{"formula": "rhombohedral YOF", "sg": "R-3m, no. 166", "case": "Br_O defect", "xc": "DD-RSH-CAM", "remark": "this charge state isn't settled", "distance from the Br atom to its nearest neighbour, Y (charge -2) [Å]": 2.65, "displacement of the Br atom from the lattice site (charge -2) [Å]": 0.48, "distance from the Br atom to its nearest neighbour, Y (charge -3) [Å]": 2.66, "displacement of the Br atom from the lattice site (charge -3) [Å]": 0.51}